Calculated properties

Q: What does r2SCAN+rVV10 give for Fr2PoBr2Cl4 (#139)?
A: The minimum polonium–chlorine bond distance d_min is 2.61 angstrom, the minimum polonium–bromine bond distance d_min is 2.76 angstrom and the minimum francium–chlorine bond distance d_min is 3.78 angstrom.